Calculated properties

crystal; symmetry; functional; real dielectric function ε1(633 nm); imaginary permittivity ε″ at 633 nm
Sc3Ag4Sn4; Immm; DFT-r2SCAN; 5.5; 24
tetragonal Tc3MoTi2; P4/mmm; DFT-r2SCAN; -2.5; 33
trigonal Zn6PdCa2; P-3m1; DFT-r2SCAN; -21; 16
orthorhombic Pu2ClF6; Immm; r²SCAN+U; 3.5; 0.25